DFT results

Task: estimate the MS1 result for rhombohedral Mg3N2 (R-3c).
Answer: volume per atom 12.0 Å³ per atom

Q: What does PBEsol+U give for ZnSiN2 (I-42d)?
A: The K0 is 212 GPa.

Task: estimate the DFT-PBEsol result for zinc-blende SiGe (F-43m) (+3.6% shear strain between [001] and [110]).
Answer: softest optical mode frequency at q = 0 (negative if unstable) 399.9 cm-1, κl,avg (300 K) 102.5 W/m-K and direction-averaged lattice contribution to the thermal conductivity at 300 K with every element isotopically pure 139.7 W/m-K

Q: What does PET-OMAD-S (machine-learned potential) give for cubic TaRu2Cu (Fm-3m)?
A: The G_VRH is 73.07 GPa, the polycrystalline Young's modulus (Hill) is 199.0 GPa, the C11 is 283.0 GPa, the C12 is 219.1 GPa, the C44 is 125.9 GPa and the Hill-averaged Poisson ratio is 0.362.